First-principles data

Ga3Sc2YN6 [No. 8] by DFT-LDA (remark: doubtful: it includes the strain energy of another functional's geometry) -> energy of formation -1.28 eV per atom
TaNb [Cmmm], +0.75% shear strain between [010] and [001] by r2SCAN meta-GGA -> calculated band gap 0.00 eV
AgCu5Sn2 [Pm], +1% biaxial strain in the (100) plane by MACE-MPA-0 (machine-learned potential) -> volume 15.4 Å³ per atom
ordered Ga0.6Al0.4Sb [No. 160] by PBE+rVV10L (remark: doubtful: the gap is so narrow that the bands may be crossed or inverted) -> calculated smallest direct gap 0.146 eV [measured: Ga0.6Al0.4Sb (alloy, F-43m): band gap = 1.16 eV (300 K, cast ingot, p-type 8.6e17 to 2.8e18 cm-3, optical)]
RhNiCu [P3m1] by SevenNet-0 (machine-learned potential) -> shear modulus (Hill average) 63.43 GPa, Young's modulus (Hill average) 171.7 GPa, elastic constant C11 310.3 GPa, elastic constant C12 159.7 GPa, elastic constant C13 125.3 GPa, elastic constant C33 319.9 GPa
ordered Mg0.5Cd0.5S0.5Se0.5 [No. 160] by vdW-DF (remark: without LO-TO splitting) -> top optical phonon 325 cm⁻¹
gamma-Nb4N3, +3% biaxial strain in the (001) plane by DFT (PBEsol) -> strain normal to the (001) plane -1.254 %
Ta2O5 [Cmmm], +1% biaxial strain in the (100) plane, other dimensions held by r2SCAN meta-GGA (remark: doubtful) -> mean electron mass 0.44 electron masses
BiLiTeO6 [No. 74], +0.5% biaxial strain in the (001) plane by r2SCAN meta-GGA -> calculated smallest direct gap 0.803 eV
α-Y, at 8 GPa by r2SCAN meta-GGA -> density of states within about 0.2 eV of the Fermi level 1.740 states/eV per atom, mean Fermi velocity 2.887 10⁵ m/s
Pb2Th [No. 129] by PET-OMat-S (machine-learned potential) -> shear modulus (Hill average) 17.19 GPa, Young's modulus (Hill average) 46.95 GPa, elastic constant C11 89.03 GPa, elastic constant C12 70.38 GPa, elastic constant C13 22.71 GPa, elastic constant C33 115.7 GPa
LaZnSb2 [P4/nmm] by MACE-MPA-0 (machine-learned potential) (remark: doubtful: it relaxed to a cell whose proportions differ from the given one's by over 8%) -> lowest optical phonon at the zone centre (negative if imaginary) 26.12 cm⁻¹
GeS2 [No. 137] by B3LYP -> calculated band gap 2.52 eV [measured: GeS2 (phase not stated): band gap = 3.4 eV]
NiCu3Al3 [Cm] by PET-OMat-S (machine-learned potential) -> bulk modulus 131 GPa
Al6Ti2Nb [No. 21] by r2SCAN meta-GGA -> density of states within about 0.2 eV of the Fermi level 0.975 states/eV per atom
Eu3Sr2Ge10 [No. 164] by PBE+U -> energy of formation -0.51 eV per atom